Task: estimate the BEEF-vdW on rescaled rev-vdW-DF2 geometries result for Al_Cu in Cu(110) (site depth 3.7 Å) (remark: the same calculation in rev-vdW-DF2 missed its lab check on pure metals).
Answer: substitution energy of Al for Cu relative to bulk Al and bulk Cu -0.64 eV

Task: estimate the RPBE on rescaled rev-vdW-DF2 geometries result for Ta in place of one Ni atom 2.1 Å below the Al/Ni-terminated NiAl(110) surface (remark: the same calculation in rev-vdW-DF2 missed its lab check on pure metals).
Answer: Ta_Ni defect formation energy (μ_Ta from solid Ta, μ_Ni from ferromagnetic bulk Ni) 2.32 eV and segregation energy ΔE_seg referenced to a like site 4.2 Å beneath the surface (negative values favour this site) -0.13 eV

Q: What does RPBE on rescaled rev-vdW-DF2 geometries give for the NiSi(010) slab with one F atom substituted at the Ni site 5.0 Å below its Ni/Si-terminated surface (axes b < a < c, F relaxes off the site) (remark: the same calculation in rev-vdW-DF2 missed its lab check on pure metals)?
A: The substitution energy with F referenced to HF(g) − ½ H2(g) and Ni to ferromagnetic bulk Ni is 3.63 eV.

Q: What does RPBE on rescaled rev-vdW-DF2 geometries give for Sn_Mo in Mo(111) (site depth 0.7 Å) (remark: the same calculation in rev-vdW-DF2 missed its lab check on pure metals)?
A: The E_sub (Sn replacing Mo, solid α-Sn and solid Mo references) is -0.43 eV and the segregation energy ΔE_seg referenced to a like site 5.2 Å beneath the surface (negative values favour this site) is -1.62 eV.

Q: What does RPBE on rescaled rev-vdW-DF2 geometries give for substitutional C at the Cu site 3.5 Å below the Al-terminated θ-CuAl2(001) surface (C relaxes off the site) (remark: the same calculation in rev-vdW-DF2 missed its lab check on pure metals)?
A: The ΔE for host + CH4(g) → host with C in place of one Cu + 2 H2(g) + Cu(s) is 3.82 eV.

Task: estimate the BEEF-vdW on rescaled rev-vdW-DF2 geometries result for one tantalum atom incorporated on the rhodium sublattice of RhAl at 2.3 Å below the Al/Rh-terminated (110) face (remark: the same calculation in rev-vdW-DF2 missed its lab check on pure metals).
Answer: substitution energy of Ta for Rh relative to bulk Ta and bulk Rh 2.68 eV and segregation energy ΔE_seg referenced to a like site 4.3 Å beneath the surface (negative values favour this site) -0.79 eV

Q: What does PBEsol on r²SCAN geometries give for Ag_Nb substitutional defect in amorphous NbN (mean over sites) (remark: not checked against measurements; a learned potential made the glass)?
A: The energy of substitution with Ag and Nb chemical potentials taken from the bulk elements is 3.58 eV.

Task: estimate the rev-vdW-DF2 result for S_W in W(100) (site depth 3.1 Å) (remark: this method missed its lab check on pure metals).
Answer: incorporation energy of S in place of W (vs. gaseous H2S less H2 for S, crystalline W for the removed atom) 1.90 eV and segregation energy ΔE_seg referenced to a like site 4.6 Å beneath the surface (negative values favour this site) -0.72 eV

Task: estimate the RPBE on rescaled rev-vdW-DF2 geometries result for Ru_Rh in Rh(110) (site depth 4.0 Å) (remark: the same calculation in rev-vdW-DF2 missed its lab check on pure metals).
Answer: substitution energy of Ru for Rh relative to bulk Ru and bulk Rh 0.01 eV and segregation energy ΔE_seg referenced to a like site 5.2 Å beneath the surface (negative values favour this site) -0.02 eV

Q: What does RPBE on rescaled rev-vdW-DF2 geometries give for Mn_Ir in Ir(111) (site depth 2.2 Å) (remark: the same calculation in rev-vdW-DF2 missed its lab check on pure metals)?
A: The substitutional formation energy referenced to a free Mn atom and solid Ir is -4.26 eV and the segregation energy ΔE_seg referenced to a like site 4.4 Å beneath the surface (negative values favour this site) is -0.34 eV.

Task: estimate the r²SCAN+rVV10 on rescaled rev-vdW-DF2 geometries result for Cu incorporated at one Si lattice site lying 2.1 Å under the mixed Ru/Si termination of CsCl-type RuSi(110) (remark: the same calculation in rev-vdW-DF2 missed its lab check on pure metals).
Answer: substitution energy of Cu for Si relative to bulk Cu and bulk Si 1.65 eV and segregation energy ΔE_seg referenced to a like site 4.2 Å beneath the surface (negative values favour this site) 0.22 eV

Q: What does rev-vdW-DF2 give for Si in place of one W atom 1.2 Å below the Si-terminated tetragonal WSi2(112) surface (Si relaxes off the site) (remark: this method missed its lab check on pure metals)?
A: The substitution energy of Si for W relative to bulk Si and bulk W is 2.66 eV and the segregation energy ΔE_seg referenced to a like site 5.1 Å beneath the surface (negative values favour this site) is -0.84 eV.

Q: What does r²SCAN+rVV10 on rescaled rev-vdW-DF2 geometries give for one arsenic atom incorporated on the niobium sublattice of NbSi2 at 4.1 Å below the silicon-terminated (10-12) face (remark: the same calculation in rev-vdW-DF2 missed its lab check on pure metals; metastable, as a structure with a displaced host atom lies lower)?
A: The formation energy of substitutional As at the Nb site relative to AsH3(g) − 3/2 H2(g) and Nb(s) is 4.00 eV.

Task: estimate the r²SCAN+rVV10 on rescaled rev-vdW-DF2 geometries result for one boron atom incorporated on the zirconium sublattice of ZrSi2 at 4.6 Å below the silicon-terminated (021) face (axes c < a < b, B relaxes off the site) (remark: the same calculation in rev-vdW-DF2 missed its lab check on pure metals; a host atom moved far off its site; metastable, as the impurity lies lower away from the site).
Answer: formation energy of substitutional B at the Zr site relative to BH3(g) − 3/2 H2(g) and Zr(s) 4.84 eV

Q: What does rev-vdW-DF2 give for a substitutional Pt atom in the top layer of Ti(0001) (remark: this method missed its lab check on pure metals; magnetic, but relaxed without spin)?
A: The substitution energy of Pt for Ti relative to bulk Pt and bulk Ti is -2.09 eV and the segregation energy ΔE_seg referenced to a like site 4.5 Å beneath the surface (negative values favour this site) is -0.22 eV.

Q: What does RPBE on rescaled rev-vdW-DF2 geometries give for C_Sc in ScSi(010) (Sc-terminated, top-plane site) (axes c < a < b, C relaxes off the site) (remark: the same calculation in rev-vdW-DF2 missed its lab check on pure metals)?
A: The ΔE for host + CH4(g) → host with C in place of one Sc + 2 H2(g) + Sc(s) is 4.77 eV.

Task: estimate the BEEF-vdW on rescaled rev-vdW-DF2 geometries result for one boron atom incorporated on the ruthenium sublattice of RuAl at 1.3 Å below the aluminum-terminated (100) face (B relaxes off the site) (remark: the same calculation in rev-vdW-DF2 missed its lab check on pure metals).
Answer: formation energy of substitutional B at the Ru site relative to BH3(g) − 3/2 H2(g) and Ru(s) 1.77 eV and segregation energy ΔE_seg referenced to a like site 4.3 Å beneath the surface (negative values favour this site) 0.28 eV

Task: estimate the RPBE on rescaled rev-vdW-DF2 geometries result for the Si-terminated CoSi2(111) surface with one Si atom at 4.5 Å depth replaced by Sn (remark: the same calculation in rev-vdW-DF2 missed its lab check on pure metals; the thin clean slab is slightly more stable with its upper planes slid).
Answer: E_sub (Sn replacing Si, solid α-Sn and solid Si references) 1.80 eV and segregation energy ΔE_seg referenced to a like site 6.1 Å beneath the surface (negative values favour this site) 0.01 eV

Q: What does RPBE on rescaled rev-vdW-DF2 geometries give for Ni in place of one Pd atom in the top plane of the Pd(100) surface (remark: the same calculation in rev-vdW-DF2 missed its lab check on pure metals; magnetic, but relaxed without spin)?
A: The substitution energy relative to bulk Pd and ferromagnetic bulk Ni is 0.35 eV.

Task: estimate the r²SCAN+rVV10 on rescaled rev-vdW-DF2 geometries result for one nickel atom incorporated on the molybdenum sublattice of Mo3Si at 1.5 Å below the silicon-terminated (110) face (remark: the same calculation in rev-vdW-DF2 missed its lab check on pure metals).
Answer: substitution energy relative to bulk Mo and ferromagnetic bulk Ni 1.16 eV and segregation energy ΔE_seg referenced to a like site 4.1 Å beneath the surface (negative values favour this site) -0.13 eV

Task: estimate the RPBE on rescaled rev-vdW-DF2 geometries result for a substitutional C atom in the top layer of Ru(10-11) (C relaxes off the site) (remark: the same calculation in rev-vdW-DF2 missed its lab check on pure metals).
Answer: ΔE for host + CH4(g) → host with C in place of one Ru + 2 H2(g) + Ru(s) 2.19 eV and segregation energy ΔE_seg referenced to a like site 4.4 Å beneath the surface (negative values favour this site) -2.46 eV

Q: What does rev-vdW-DF2 give for one iodine atom incorporated on the titanium sublattice of Ti5Si3 at 1.1 Å below the Si/Ti-terminated (0001) face (remark: this method missed its lab check on pure metals; metastable, as a structure with a displaced host atom lies over 1 eV lower)?
A: The substitution energy of I for Ti (I referenced to gas-phase HI minus ½ H2, Ti to solid Ti) is 4.12 eV and the segregation energy ΔE_seg referenced to a like site 3.8 Å beneath the surface (negative values favour this site) is -1.11 eV.

Q: What does r²SCAN+rVV10 on rescaled rev-vdW-DF2 geometries give for Ge substituting for one Si atom at a depth of 0.5 Å in Si-terminated tetragonal MoSi2(112) (remark: the same calculation in rev-vdW-DF2 missed its lab check on pure metals)?
A: The substitution energy of Ge for Si relative to bulk Ge and bulk Si is 0.08 eV and the segregation energy ΔE_seg referenced to a like site 4.4 Å beneath the surface (negative values favour this site) is -0.52 eV.

Q: What does rev-vdW-DF2 give for the Si-terminated NiSi2(111) surface with one Si atom at 3.0 Å depth replaced by W (W relaxes off the site) (remark: this method missed its lab check on pure metals)?
A: The substitution energy of W for Si relative to bulk W and bulk Si is 1.63 eV and the segregation energy ΔE_seg referenced to a like site 4.6 Å beneath the surface (negative values favour this site) is 0.13 eV.

Q: What does BEEF-vdW on rescaled rev-vdW-DF2 geometries give for Ag in place of one Al atom 1.1 Å below the Al-terminated Al3Ta(110) surface (remark: the same calculation in rev-vdW-DF2 missed its lab check on pure metals)?
A: The substitution energy of Ag for Al relative to bulk Ag and bulk Al is 1.18 eV and the segregation energy ΔE_seg referenced to a like site 4.0 Å beneath the surface (negative values favour this site) is -0.30 eV.

Q: What does BEEF-vdW on rescaled rev-vdW-DF2 geometries give for Ti_Al in γ-TiAl(110) (Al termination, depth 5.5 Å) (indices of the four-atom cell) (remark: the same calculation in rev-vdW-DF2 missed its lab check on pure metals)?
A: The substitution energy of Ti for Al relative to bulk Ti and bulk Al is 0.94 eV.

Task: estimate the r²SCAN+rVV10 on rescaled rev-vdW-DF2 geometries result for Al occupying a single Si vacancy 3.1 Å below the δ-Ni2Si(100) surface with Ni termination (axes b < a < c) (remark: the same calculation in rev-vdW-DF2 missed its lab check on pure metals; the clean slab may be magnetic).
Answer: substitution energy of Al for Si relative to bulk Al and bulk Si 0.29 eV

Q: What does BEEF-vdW on rescaled rev-vdW-DF2 geometries give for Ti in place of one Nb atom 4.6 Å below the Nb(110) surface (remark: the same calculation in rev-vdW-DF2 missed its lab check on pure metals)?
A: The substitution energy of Ti for Nb relative to bulk Ti and bulk Nb is 0.08 eV.

Q: What does rev-vdW-DF2 give for Al in place of one Ti atom 5.1 Å below the Si/Ti-terminated TiSi(210) surface (axes b < c < a) (remark: this method missed its lab check on pure metals)?
A: The substitution energy of Al for Ti relative to bulk Al and bulk Ti is 2.70 eV.

Task: estimate the RPBE on rescaled rev-vdW-DF2 geometries result for nitrogen replacing one silicon atom in the topmost atomic plane of the cobalt/silicon-terminated (100) surface of CoSi (N relaxes off the site) (remark: the same calculation in rev-vdW-DF2 missed its lab check on pure metals; the clean slab may be magnetic).
Answer: formation energy of substitutional N at the Si site relative to NH3(g) − 3/2 H2(g) and Si(s) 3.00 eV

Task: estimate the RPBE on rescaled rev-vdW-DF2 geometries result for the Si-terminated C54-TiSi2(111) surface with one Si atom at 0.6 Å depth replaced by Hf (axes a < b < c) (remark: the same calculation in rev-vdW-DF2 missed its lab check on pure metals; the clean surface is partly reconstructed).
Answer: substitution energy of Hf for Si relative to bulk Hf and bulk Si 1.55 eV and segregation energy ΔE_seg referenced to a like site 4.4 Å beneath the surface (negative values favour this site) 0.33 eV

Task: estimate the BEEF-vdW on rescaled rev-vdW-DF2 geometries result for Sb_Si in IrSi(011) (Si-terminated, top-plane site) (axes b < a < c) (remark: the same calculation in rev-vdW-DF2 missed its lab check on pure metals).
Answer: formation energy of substitutional Sb at the Si site relative to SbH3(g) − 3/2 H2(g) and Si(s) -1.59 eV